Calculated properties

According to r²SCAN, PdAlCrO6 (P42nm) (at 600 K) has a lattice thermal conductivity of 12 W/(m K), an isotopically pure lattice thermal conductivity of 12 W/(m K), a lattice thermal conductivity in 100 nm grains of 7.9 W/(m K), a lattice thermal diffusivity of 3.0 mm²/s, an isochoric heat capacity of 3.91 MJ/(m³ K) and a heat capacity weighted anharmonic linewidth percent of frequency of 1.9.
At the r2SCAN+U level, trigonal AgCoF₆Ir (P-31c) (T/K = 300) shows a lattice thermal conductivity (a) of 2.0 W/(m K), a lattice thermal conductivity (b) of 2.0 W/(m K) and a lattice thermal conductivity (c) of 0.93 W/(m K).
According to r2SCAN+rVV10, orthorhombic CoCs₂FeS₄ (Fddd) (T/K = 300) (remark: These force constants put the top of the spectrum at 387 cm⁻¹, where frozen waves give 444, so the fit is doubtful) has a lattice thermal conductivity (a) of 2.7 W/(m K), a lattice thermal conductivity (b) of 0.81 W/(m K) and a lattice thermal conductivity (c) of 0.41 W/(m K).
At the r²SCAN level, tetragonal GeHg₂P₄Si (I-4) (T/K = 600) shows a lattice thermal conductivity of 1.1 W/(m K), an isotopically pure lattice thermal conductivity of 1.1 W/(m K), a lattice thermal conductivity in 100 nm grains of 0.78 W/(m K), a lattice thermal diffusivity of 0.62 mm²/s, an isochoric heat capacity of 1.84 MJ/(m³ K) and a heat capacity weighted anharmonic linewidth percent of frequency of 3.0.
According to r2SCAN+U, monoclinic CoO₆RuSr₃ (C2/c) (T/K = 600) has a lattice thermal conductivity (a) of 2.0 W/(m K), a lattice thermal conductivity (b) of 1.6 W/(m K) and a lattice thermal conductivity (c) of 1.6 W/(m K).
At the r2SCAN+rVV10 level, orthorhombic BeCrCsSe₃ (Cmcm) (T/K = 600) shows a lattice thermal conductivity of 1.6 W/(m K), an isotopically pure lattice thermal conductivity of 1.6 W/(m K), a lattice thermal conductivity in 100 nm grains of 1.3 W/(m K), a lattice thermal diffusivity of 0.95 mm²/s, an isochoric heat capacity of 1.66 MJ/(m³ K) and a heat capacity weighted anharmonic linewidth percent of frequency of 3.4.
According to r²SCAN, YCuF5 (C2/c) (at 300 K) has a lattice thermal conductivity of 2.8 W/(m K), an isotopically pure lattice thermal conductivity of 2.8 W/(m K), a lattice thermal conductivity in 100 nm grains of 2.5 W/(m K), a lattice thermal diffusivity of 1.1 mm²/s, an isochoric heat capacity of 2.47 MJ/(m³ K) and a heat capacity weighted anharmonic linewidth percent of frequency of 5.7.
According to r2SCAN+U, MnNbO3 (P-1) (at 600 K) has a lattice thermal conductivity (a) of 3.6 W/(m K), a lattice thermal conductivity (b) of 3.7 W/(m K) and a lattice thermal conductivity (c) of 3.1 W/(m K).
At the r²SCAN level, tetragonal CuORb (I4/mmm) (T/K = 300) shows a lattice thermal conductivity of 2.0 W/(m K), an isotopically pure lattice thermal conductivity of 2.0 W/(m K), a lattice thermal conductivity in 100 nm grains of 1.5 W/(m K), a lattice thermal diffusivity of 1.2 mm²/s, an isochoric heat capacity of 1.66 MJ/(m³ K) and a heat capacity weighted anharmonic linewidth percent of frequency of 3.8.
According to r2SCAN+rVV10, monoclinic CdHgTe₂ (Cm) (T/K = 300) has a lattice thermal conductivity (a) of 0.65 W/(m K), a lattice thermal conductivity (b) of 0.73 W/(m K) and a lattice thermal conductivity (c) of 0.65 W/(m K).
According to r²SCAN, Sr6AlIr2O12 (C2/m) (at 600 K) has a lattice thermal conductivity of 1.9 W/(m K), an isotopically pure lattice thermal conductivity of 1.9 W/(m K), a lattice thermal conductivity in 100 nm grains of 1.6 W/(m K), a lattice thermal diffusivity of 0.65 mm²/s, an isochoric heat capacity of 2.92 MJ/(m³ K) and a heat capacity weighted anharmonic linewidth percent of frequency of 6.6.
At the r²SCAN level, monoclinic CrKS₄Sn (Pm) (T/K = 600) shows a lattice thermal conductivity (a) of 2.0 W/(m K), a lattice thermal conductivity (b) of 2.5 W/(m K) and a lattice thermal conductivity (c) of 0.61 W/(m K).